Calculated properties

- AlTeI [P21/c]: optB86b-vdW E_f -0.55 eV atom⁻¹
- orthorhombic LiMg₂Ta₃O₁₀ [Amm2]: HSE06 E_f -2.89 eV atom⁻¹
- Co8S9Cl60 [P2]: r2SCAN E_f -0.47 eV atom⁻¹
- Ni4Be3Si3 [P-3m1]: PBEsol E_f -0.52 eV atom⁻¹